First-principles data

We ran DFT-HSE06 on CdBiS₂I [C2/m] and found that its calculated band gap is 2.29 eV.

We ran DFT-PBEsol on Ca2ZrSnN4 [P2/m] and found that its hole mass (harmonic mean over directions) is 0.376 m_e, its shear modulus (Hill average) is 108.3 GPa, its Young's modulus (Hill average) is 265.1 GPa, its Poisson's ratio (Hill average) is 0.224 and its longitudinal speed of sound in a polycrystal is 7.433 km/s.

We ran DFT-HSE06 on NbNi₂ [Cmcm] (+0.8% biaxial strain in the (001) plane) (remark: without LO-TO splitting) and found that its highest zone-center phonon frequency is 248 cm-1.

When pyrochlore Lu₂Zr₂O₇ is calculated with MACE-MPA-0 (machine-learned potential), the shear modulus (Hill average) is 87.08 GPa, the Young's modulus (Hill average) is 222.4 GPa, the elastic constant C11 is 315.1 GPa, the elastic constant C12 is 91.67 GPa, the elastic constant C44 is 73.66 GPa and the Poisson's ratio (Hill average) is 0.277.

We ran MS2 on AlInSiS [Cc] (remark: doubtful: it includes the strain energy of another functional's geometry) and found that its energy of mixing from Al2SiS and In2SiS in the I-42d structure is -9.199 meV/atom.

When CdSe [P3₁21] is calculated with DFT-HSE06 (remark: doubtful), the calculated smallest direct gap is 1.117 eV. As measured, CdSe (α, P63mc) has a band gap of 1.74 eV (298 K).

We ran PET-OMAD-S (machine-learned potential) on TaNb₂Au₆In₃ [Cmmm] and found that its volume is 18.1 Å³/atom.

We ran DFT-PBEsol on Sc₂Co₃Ir [R3̄m] and found that its bulk modulus is 196 GPa.

When Ta₂NbWRu₂ [Cmmm] (+1.5% uniaxial strain along [001]) is calculated with DFT-PBEsol, the volume is 15.9 Å³/atom.

When Pd₃Ni₃GeSi₂ [P6̄] is calculated with DFT-HSE06 (remark: doubtful: it includes the strain energy of another functional's geometry), the formation energy is -0.69 eV/atom.

When Zn₂SiO₄ [I4̄2m] is calculated with DFT-r2SCAN, the calculated smallest direct gap is 3.814 eV. As measured, Zn2SiO4 (willemite, R-3) has a band gap of 5.4 eV.

We ran DFT-HSE06 on Fe3Si [Fm-3m] (-3.6% uniaxial strain along [110]) (remark: without LO-TO splitting) and found that its highest zone-center phonon frequency is 340 cm-1.

When Ca₆SnSe₂S₆ [Fm3̄m] is calculated with DFT-HSE06, the density is 3.104 g/cm³, the mean distance to the nearest neighbour is 2.745 Å, the lattice constant a is 11.49 Å and the mean distance from the Sn site to its 6 nearest neighbours is 2.598 Å.

We ran DFT-PBEsol on HfW₂NbSi₄ [Pmm2] and found that its bulk modulus is 191 GPa.

We ran DFT-HSE06 on AlBP₂ [P3m1] (+2% uniaxial strain along [11-20]) and found that its calculated band gap is 1.09 eV.

We ran HSE03 on Sr₃InO [Pm3̄m] (remark: without LO-TO splitting) and found that its highest zone-center phonon frequency is 218 cm-1.

When InAl₂GaAsBi₃ [Pm] is calculated with PET-MAD-S 1.6 (machine-learned potential), the shear modulus (Hill average) is 23.95 GPa, the Young's modulus (Hill average) is 61.14 GPa, the Poisson's ratio (Hill average) is 0.277, the longitudinal speed of sound in a polycrystal is 3.514 km/s, the transverse speed of sound in a polycrystal is 1.953 km/s and the elastic Debye temperature is 206.0 K.

We ran HSE03+SOC on Hf₃VN₄ [Pmm2] and found that its density of states within about 0.2 eV of the Fermi level is 0.371 states/eV per atom.

We ran DFT-PBEsol on RbK₃Zn₂As₂H₂ [Pm] (-2.4% uniaxial strain along [001]) and found that its calculated smallest direct gap is 1.752 eV.

We ran HISS on BaPb3-type YAl₃ and found that its calculated band gap is 0.00 eV.

We ran LAK on MoAg [Amm2] (remark: doubtful: it includes the strain energy of another functional's geometry) and found that its formation energy is 0.63 eV/atom.

When Zr₄Ta₄SiGe₃ [Amm2] is calculated with DFT-PBEsol (remark: doubtful: it relaxed to a cell whose proportions differ from the given one's by over 8%), the calculated band gap is 0.00 eV.

When CrCuSi₂Te₆ [R3] is calculated with optPBE-vdW, the net magnetic moment is 0.25 μB/atom.

We ran SevenNet-0 (machine-learned potential) on TiNbC₂ [R3m] and found that its bulk modulus is 262 GPa.